Simulation summary

amorphous InGaZnO4 with 6.9 OH per nm², reaction O-WF5* + H2O → O-WF4(OH)* + HF (co-reactant's ligand exchange; following O-H* + WF6 → O-WF5* + HF; the grafted W is bonded to one O and one OH of the surface), 1.16 nm² cell by r2SCAN+rVV10 (remark: not checked against measurements; one patch of a glass that a learned potential made) => binding energy before reaction (negative if bound) -1.00 eV, net reaction energy including product desorption, from separated reactants to separated products 0.01 eV, energy of reaction from isolated reactants to adsorbed products, before any product desorbs -0.47 eV, desorption energy of the gas-phase product 0.49 eV